Simulation summary

compound & space group & case & theory & lowest Γ-point phonon frequency excluding acoustic modes (imaginary reported as negative) [cm-1] \\
\hline
TlAlPAs & No. 156 & lattice parameters set to InAlPAs values & RPBE & 47.17 \\